Within HSE06, the C vacancy near the interface of a SiO₂ layer on 4H-SiC(1-100) (interface 1, 2.0 Å deep in SiC (4H polytype), site with Si coordination number 4) (remark: one site in one model; a metastable level; this method missed its lab check) is found to have a defect level (0/-1) above EV of 4H-SiC of 2.90 eV, a depth of the 0/-1 charge transition level below the conduction band edge of 4H-SiC of 0.24 eV, a 0/-1 trap level above the valence band edge of amorphous SiO₂ of 5.05 eV, a (0/-1) charge transition level below the CBM of amorphous SiO₂ of 2.43 eV, a defect level (-1/-2) above EV of 4H-SiC of 2.88 eV and a depth of the -1/-2 charge transition level below the conduction band edge of 4H-SiC of 0.25 eV.